{"formula": "bare Mo(110)", "case": "tricarbonyl(trimethylenemethane)ruthenium adsorbed on a full inhibitor layer of 3-hexyne (bound by hexyne → C6H9* + ½ H2; 3.3 per nm²), less one molecule per cell,, 1.54 nm² cell", "xc": "rev-vdW-DF2//r²SCAN+rVV10", "remark": "not checked against measurements", "adsorption energy of the intact molecule, negative when bound [eV]": -1.26}
{"formula": "the gas-phase reaction TeMe(NHMe) → TeMe + NHMe", "xc": "a collision-limit estimate on PBE0-D3(BJ)", "remark": "not checked against measurements; spin-orbit coupling is treated only roughly", "log₁₀ of the upper-bound high-pressure-limit rate coefficient in s⁻¹ at 200 °C": -2.3, "log₁₀ of the upper-bound high-pressure-limit rate coefficient in s⁻¹ at 300 °C": 1.3, "log₁₀ of the upper-bound high-pressure-limit rate coefficient in s⁻¹ at 400 °C": 3.7}
{"formula": "O⁻ + SOBr⁺ ion-pair channel of gas-phase SO2Br under electron impact", "xc": "CCSD(T)//ωB97X-D3(BJ)", "remark": "not checked against measurements", "thermodynamic threshold (T = 0 K) [eV]": 11.61}
{"formula": "cyclo[C(CH)CCCCHCH]* → cyclo[C(C)CCCCHCH]* + H* on Ru(10-15)", "xc": "harmonic transition-state theory on r²SCAN+rVV10//rev-vdW-DF2", "remark": "the same calculation in rev-vdW-DF2 missed its lab check on barriers", "log10 kf(200 °C) in s⁻¹": 6.5, "log10 kf(300 °C) in s⁻¹": 7.7, "log10 kf(400 °C) in s⁻¹": 8.6, "log10 of the reverse rate constant in s⁻¹ at 300 °C, per site at unit coverages": 5.4}
{"formula": "hydroxyl-covered β-Ga2O3(010) surface bearing 5.8 terminal and 5.8 bridging OH groups nm⁻²", "case": "reaction O-GaMe2* + N2O → O-GaMe(OMe)* + N2 (oxidant's insertion; following O-H* + GaMe3 → O-GaMe2* + CH4; the grafted Ga is bonded to one O and one OH of the surface), cell cross-section 1.37 nm² parallel to the surface", "xc": "transition-state theory on r²SCAN+rVV10", "remark": "not checked against measurements", "decadic logarithm of the rate per available site in 1/s, from the gas phase over the barrier, at 1 Torr and 100 °C": -20.1, "decadic logarithm of the rate per available site in 1/s, from the gas phase over the barrier, at 1 Torr and 200 °C": -15.1, "decadic logarithm of the rate per available site in 1/s, from the gas phase over the barrier, at 1 Torr and 300 °C": -11.9, "decadic logarithm of the rate per available site in 1/s, from the gas phase over the barrier, at 1 Torr and 400 °C": -9.6, "log₁₀ of the first-order rate constant for reaction from the adsorbed state, in s⁻¹, at 100 °C": -15.1, "log₁₀ of the first-order rate constant for reaction from the adsorbed state, in s⁻¹, at 200 °C": -9.1}
{"formula": "O site occupied by H in a stack of amorphous Al2O3 between two Mo(110) contacts with an extra 6.2 O per nm²", "case": "site coordinated to 1 Al and 3 Mo, 1.0 Å from the electrode's surface plane at interface 1, 8.9×10¹³ cm⁻²", "xc": "LAK", "remark": "one site in one model", "number of electrons transferred from the defect to the electrode (Bader)": 0.62, "Bader partial charge of H [e]": -0.54}
{"formula": "amorphous SiO2 with 4.1 OH per nm²", "case": "band of the symmetric C-H stretch of CH3 bonded to N (4 modes per cell) at the reacting site before the step O-H* + O-Hf(C5H5)(NMe2)2* → (O)2Hf(C5H5)(NMe2)* + HNMe2 (earlier: HfCp(NMe2)3 binds at O-H and loses NMe2 as HNMe2), 1.5 nm² cell", "xc": "r²SCAN+rVV10", "remark": "one small patch, and a learned potential made the glass", "mean bond length ⟨r⟩ of the stretching bonds [Å]": 1.100, "axial component of the bond's Cartesian interatomic force constant [eV/Å²]": 27.9}
{"formula": "V_O near the SiO2/Si0.5Ge0.5(001) interface, Si0.5Ge0.5 strained to Si", "case": "a-SiO2 side, 0.7 Å from interface 2, site with 2 Si nearest neighbors", "xc": "HSE06", "remark": "one site in one model; the carrier is trapped on other atoms nearby", "net spin moment of the cell at charge -2 [μB]": 0.00, "shortest Si-Si distance across the vacancy in charge state -2 [Å]": 4.04}